First-principles data

With DFT (r2SCAN), we obtain for Sn$_2$Pb$_3$Si$_3$ [P3m1] (remark: doubtful) a N(E) within ~0.2 eV of E$_F$ of 0.266 states/eV per atom.

Calculations on a (001) film of Fe (about 7 Å thick) with WC yield a N(E) within ~0.2 eV of E$_F$ of 1.177 states/eV per atom, a spin polarization near E$_F$ of -28.27 % and a maximum site-projected spin moment of 2.834 μB.

Calculations on a (100)-oriented ZrTiGe$_2$Si$_2$ surface [C2] (t$_{film}$ = 6.6 Å) with rSCAN yield a N(E) within ~0.2 eV of E$_F$ of 0.551 states/eV per atom.

Calculations on a (10-10) film of LiAuSn (about 8 Å thick, with Zn for the outermost Sn) with DFT (PBE) yield a N(E) within ~0.2 eV of E$_F$ of 0.325 states/eV per atom.

With DFT (PBEsol), we obtain for a (110)-oriented C11b tungsten silicide surface (t$_{film}$ = 11.3 Å) a N(E) within ~0.2 eV of E$_F$ of 0.473 states/eV per atom.

Calculations on Ag$_2$NiSn [P4/nmm] with LDA (VWN) yield a N(E) within ~0.2 eV of E$_F$ of 0.418 states/eV per atom.

Calculations on a (001)-oriented MnP-type nickel monosilicide surface (t$_{film}$ = 11.2 Å) with optB88-vdW yield a N(E) within ~0.2 eV of E$_F$ of 0.404 states/eV per atom.

Calculations on the (001) surface of TiTa2Si6 [C222] (13.2 Å film) with DFT (PBE) yield a N(E) within ~0.2 eV of E$_F$ of 0.604 states/eV per atom.

With DFT (LDA), we obtain for Ni3Al4 [C2/m] a N(E) within ~0.2 eV of E$_F$ of 0.490 states/eV per atom.

Calculations on a (110)-oriented CoCuAl$_2$ surface [Cmme] (t$_{film}$ = 4.2 Å) with DFT (PBE) yield a N(E) within ~0.2 eV of E$_F$ of 0.770 states/eV per atom.

With DFT (PBE), we obtain for a (111)-oriented nickel diarsenide surface [Fm$\bar{3}$m] (t$_{film}$ = 10.2 Å) a N(E) within ~0.2 eV of E$_F$ of 0.454 states/eV per atom.

With DFT (PBEsol), we obtain for a (110)-oriented Heusler MnCo$_2$Sb surface [Fm$\bar{3}$m] (t$_{film}$ = 6.3 Å) a N(E) within ~0.2 eV of E$_F$ of 0.747 states/eV per atom, a spin polarization near E$_F$ of 28.63 % and a maximum site-projected spin moment of 3.571 μB.

With DFT (PBE), we obtain for the (10-10) surface of ScHf5 [P-62m] (14.3 Å film) a N(E) within ~0.2 eV of E$_F$ of 0.787 states/eV per atom.

Calculations on the (100) surface of Ti2BC [P21/m] (4.4 Å film) with DFT (PBEsol) yield a N(E) within ~0.2 eV of E$_F$ of 0.522 states/eV per atom.

With DFT (PBE), we obtain for the (001) surface of rock-salt NbC [Fm-3m] (4.4 Å film) a N(E) within ~0.2 eV of E$_F$ of 0.356 states/eV per atom.

Calculations on a two-dimensional structure of NbMoS$_4$ [C2/m] (2L) with DFT (LDA) yield a N(E) within ~0.2 eV of E$_F$ of 0.526 states/eV per atom.

With DFT (PBE), we obtain for a (110)-oriented Ni$_2$CuZn surface [Fm$\bar{3}$m] (t$_{film}$ = 4.0 Å) (remark: doubtful) a N(E) within ~0.2 eV of E$_F$ of 0.949 states/eV per atom.

Calculations on the (11-20) surface of MoP [P-6m2] (4.8 Å film) with rev-vdW-DF2 (remark: doubtful) yield a N(E) within ~0.2 eV of E$_F$ of 0.400 states/eV per atom.

With DFT (PBEsol), we obtain for copper monoxide [P4$_2$/mmc] a N(E) within ~0.2 eV of E$_F$ of 0.552 states/eV per atom and a mean magnitude of the group velocity on the Fermi surface of 3.015 10⁵ m/s.

With DFT (PBEsol), we obtain for the (001) surface of WNi4 [I4/m] (7.1 Å film) a N(E) within ~0.2 eV of E$_F$ of 0.948 states/eV per atom.

With DFT (PBEsol), we obtain for Heusler Co$_2$MnGa a N(E) within ~0.2 eV of E$_F$ of 0.546 states/eV per atom, a mean magnitude of the group velocity on the Fermi surface of 2.048 10⁵ m/s, a spin polarization near E$_F$ of 75.80 % and a maximum site-projected spin moment of 2.573 μB. Experimentally, Co2MnGa (Fm-3m) has an ordered moment of 3 μB (L21, for Mn).

Calculations on Mn3Sn [P63/mmc] with DFT (PBE) (remark: doubtful) yield a N(E) within ~0.2 eV of E$_F$ of 0.845 states/eV per atom and a spin polarization near E$_F$ of 0.83 %.

With DFT (PBEsol), we obtain for Ba2CuO3 [Immm] a N(E) within ~0.2 eV of E$_F$ of 0.118 states/eV per atom.

With DFT (PBEsol), we obtain for a (001)-oriented rock salt zirconium(III) nitride surface [Fm$\bar{3}$m] (t$_{film}$ = 11.4 Å) a N(E) within ~0.2 eV of E$_F$ of 0.344 states/eV per atom.